Computed values

[HSE06 ΔSCF on r2SCAN+rVV10 geometries] amorphous SiO2 surface at a coverage of 4.1 OH per nm², C atom (in a molecule with no bond to the surface; bonded to 3 H and C) of intact adsorbed MeCHO, coverage 0.69 per nm² (remark: its lab check passed, but had no case like this; one small patch, and a learned potential made the glass; the surface is metastable, as it has a lower form; at best metastable, as a reacted form is lower): core-level C 1s binding energy (from the vacuum level of the adsorbate-free surface, calibrated to one measured line) = 291.33 eV